Calculations on Fe on Ga's site next to interstitial H in beta-Ga2O3 (C2/m) (in its lowest form at each charge) with HSE06 (remark: the pair may not be bound; the supercell may bias an open shell's anisotropy; not checked against measurements) yield a lowest principal value of the elastic dipole tensor for q = +2, E<sub>F</sub> = E<sub>VBM</sub> (positive = expansive) of -0.2 eV, an intermediate principal component of the defect elastic dipole in charge state +2, Fermi energy at the valence-band maximum, positive for a defect that expands the host of 2.8 eV and a P<sub>max</sub>(q = +2, E<sub>F</sub> = E<sub>VBM</sub>), largest eigenvalue of the elastic dipole tensor (positive = expansion) of 5.1 eV.
Calculations on Ti impurity in Mo<sub>3</sub>Si (No. 223) (chemical-potential range limited by precipitation of the pure elements or by vacancies forming spontaneously, without other compounds as competing phases) with optB86b-vdW on r2SCAN geometries (remark: the same calculation in r2SCAN missed its lab check) yield a Q (V_Mo mechanism, equilibrium, Mo-rich, from the most stable site) of 5.22 eV and a Si-rich equilibrium activation enthalpy of diffusion via V_Mo, with its most stable site as the zero of energy of 4.82 eV.
With r2SCAN molecular dynamics, we obtain for a struck Al lattice atom in AlAs (No. 216) (E<sub>PKA</sub> = 24.8 eV, single run, coordination 4 As, 144-atom box, 0 K, recoil angle ≈3° to [111] and 3° to a PKA-to-neighbor bond vector, impact parameter b = 0.1 Å for As 2.5 Å ahead) a potential energy relative to the perfect crystal at 3.4 fs of 1.62 eV, a potential energy relative to the perfect crystal at 5.17 fs of 4.70 eV, a potential energy relative to the perfect crystal at 7.12 fs of 10.60 eV, a potential energy relative to the perfect crystal at 11.09 fs of 18.88 eV, a potential energy relative to the perfect crystal at 15.98 fs of 5.39 eV and a potential energy relative to the perfect crystal at 24.24 fs of 2.01 eV.
With HSE06, we obtain for a sodium-on-antimony substitution in orthorhombic Sb<sub>2</sub>S<sub>3</sub> (Wyckoff position 4c, coordinated by 6 S at an average distance of 2.84 Å) (remark: a lower state may be missing) a lowest stable charge state of -2 e.
Calculations on an isolated [100] nanowire with a diameter of 0.47 nm, made of Ni<sub>2</sub>Si (No. 62) (8 atoms per unit cell, composition Ni<sub>5</sub>Si<sub>3</sub>) with PBEsol on rescaled r2SCAN geometries (remark: this method missed its lab check on elements' work functions) yield a work function Φ of 4.70 eV.
Calculations on Si–N bond cleavage by H<sub>3</sub>PO<sub>4</sub> together with H<sub>3</sub>O⁺ in the silicon nitride cluster model Si(NHSiH<sub>3</sub>)F<sub>2</sub>-NHSiH<sub>3</sub> in aqueous solution (3 additional explicit water molecules, 1 M preassociated etchant, associative pathway) with PBE0-D3(BJ)/SMD//B3LYP-D4 (remark: this method missed its lab check; the change with temperature is unreliable; ωB97M-V's Si-N barriers are far below those from measured etch rates) yield a per-bond log10 TST rate (rate in s⁻¹) for 1 M preassociated etchant at T = 80 °C of 3.9 and a per-bond log10 TST rate (rate in s⁻¹) for 1 M preassociated etchant at T = 160 °C of 3.8.
Calculations on F on O's site next to a vacancy of O in alpha-quartz SiO2 (P3221) (net spin 1 μB at charge +2 and 0 μB at charge +1, in a metastable form at charge +1) with HSE06 (remark: one charge is never the lowest (negative U); the pair isn't bound at some charges; such barriers missed their lab check, and real ones can be far lower) yield a Marcus barrier for conduction-band electron capture by the +2 charge state of 1.87 eV, a classical barrier for hole capture at charge state +1 (configuration-coordinate diagram) of 0.15 eV and a Marcus-theory energy barrier to hole capture, initial charge +1 of 0.06 eV.
Calculations on a pair made of a nitrogen-on-oxygen substitution and a nitrogen-on-oxygen substitution in MgO (No. 225) (charge -1, spin 1/2, about D2h symmetry, nucleus: O with 6 Mg at 2.10 to 2.13 Å, 3.01 Å from the atom with the most spin, mean of 2 alike) with HSE06 yield a smallest-magnitude principal value of the ¹⁷O hyperfine tensor of -3.25 MHz, an intermediate-magnitude principal value of the ¹⁷O hyperfine tensor of -3.27 MHz, an oxygen-17 hyperfine interaction tensor eigenvalue farthest from zero of -13.4 MHz and a core-polarization contribution to the ¹⁷O isotropic hyperfine coupling constant of 2.65 MHz.